DFT results

Formula, Space group, Case, Method, Remark, Result
ordered Sn0.5Ge0.5Te2, P-3m1, -, rVV10, without LO-TO splitting, highest optical phonon frequency at Γ 133 1/cm
Tl3Al, P-6m2, -, LDA, doubtful, average DOS within approximately ±0.2 eV of the Fermi level 0.343 states/eV per atom
SnSi5C6, Cm, ε_biax = -1.2% in the (001) plane, PBEsol, -, hole effective mass mh* harmonically averaged over directions 0.519 m0; strain energy 4.133 meV per atom; average in-plane stress (tensile positive) -5.034 GPa
HfTaSnS6, P3m1, -, PBE+D3(BJ), -, ΔHf -1.09 eV/atom
PtNiGe, P63/mmc, -, rev-vdW-DF2, doubtful: it includes the strain energy of another functional's geometry, ΔHf -0.22 eV/atom
BaZrAl4Ge4, P2/m, "(001) biaxial strain, ε∥ = -1.5%, ε⊥ = 0", PBEsol, -, theoretical band-gap energy 0.00 eV
TiSiO4, F-43m, -, PBEsol, -, electron effective mass 3.60 m0
MoOS, Cmmm, -, PBE, -, mean atomic volume 14.5 Å³ per atom
Ti2V6AgO13, P1, -, r2SCAN, -, maximum local spin moment 2.290 Bohr magnetons
TiSiC2, R3m, uniaxial [0001] strain of +0.8%, r2SCAN+D3(BJ)-ATM, without LO-TO splitting, highest optical phonon frequency at Γ 765 1/cm
ordered SrHf0.5Zr0.5O3, Pmm2, pressure: 6 GPa, r2SCAN, doubtful, electron effective mass 0.50 m0
Ge3C, Cm, -, PBE, without LO-TO splitting, highest optical phonon frequency at Γ 841 1/cm
LiGaTe2 (lithium gallium ditelluride), P4/mmm, -, PET-MAD-S 1.6 (machine-learned potential), -, ω_max(Γ) of the simulation cell 248.5 1/cm
Nb3AsP2, Cm, ε_biax = +1% in the (010) plane, r2SCAN, -, mean atomic volume 16.7 Å³ per atom
ordered GaP0.5As0.25Sb0.25, R3m, -, PBEsol+D3(BJ), without LO-TO splitting, highest optical phonon frequency at Γ 373 1/cm
MgSn2GeO4, Cm, -, rev-vdW-DF2, -, mean atomic volume 17.0 Å³ per atom
PdNiSi2, P4mm, pressure: 1.5 GPa, PET-MAD-S 1.6 (machine-learned potential), -, lowest optical-branch frequency at the BZ center (negative for an imaginary mode) 141.9 1/cm
CuAu-ordered GaP0.5As0.5, -, -, LDA, -, hole effective mass mh* harmonically averaged over directions 0.148 m0
CdCu2O3, P3m1, -, revPBE, doubtful: the smearing may have much effect on the result, average DOS within approximately ±0.2 eV of the Fermi level 1.000 states/eV per atom; maximum local spin moment 0.001 Bohr magnetons
Cu2WS2Se2, -, "ultrathin sheet, in-plane strain: -1.6%, biaxial", GLLB-SC, -, hole effective mass mh* harmonically averaged over directions 0.495 m0
NbBr4 (niobium(IV) bromide), C2/m, -, PET-OMat-S (machine-learned potential), doubtful: it includes the strain energy of another functional's geometry, ΔHf -1.03 eV/atom
TaAl2, Fm-3m, -, revTPSS, -, mean atomic volume 19.9 Å³ per atom
Hg5S2Se2Te, R3m, -, Stillinger-Weber (force field), -, Voigt–Reuss–Hill shear modulus 18.19 GPa; Young's modulus E in the Hill approximation 49.05 GPa; elastic tensor component C11 76.85 GPa; elastic tensor component C12 42.38 GPa; elastic tensor component C13 39.93 GPa; elastic tensor component C33 86.74 GPa
Li2TiF6, P42/mnm, -, PBE, -, lowest optical-branch frequency at the BZ center (negative for an imaginary mode) 76.24 1/cm; mean high-frequency relative permittivity 2.425; n∞ (orientational average) 1.557; optical anisotropy Δn (ne − no) 0.020